DFT results

Task: estimate the r²SCAN+rVV10 with HSE06 band edges result for PtSSe on Mo0.75W0.25Se2.
Answer: CBO (top layer relative to the bottom layer) -0.117 eV

Task: estimate the HSE06 + spin-orbit coupling result for a Cd0.5625Zn0.4375Se/Zn0.125Cd0.0625Mg0.8125S0.875Se0.125 heterostructure (substrate: InP(001)).
Answer: CBO (second layer relative to the first layer) 1.00 eV, VBO (first layer relative to the second layer) 0.933 eV, calculated band gap Eg of the first layer 1.68 eV and calculated band gap Eg of the second layer 3.62 eV

Task: estimate the r²SCAN+rVV10 result for P63/mmc Mg(0001) on Im-3m Nb(110).
Answer: work of separation 2.59 J/m2, minimum distance across the interface d_min 2.96 Å and contact potential difference Φ(film) − Φ(substrate) -0.785 eV

Q: What does r²SCAN+rVV10 give for a WSeTe/PtS2 van der Waals heterostructure?
A: The binding energy Eb is 16.2 meV/Å^2, the van der Waals gap is 3.64 Å and the potential step due to the interface dipole is -0.182 eV.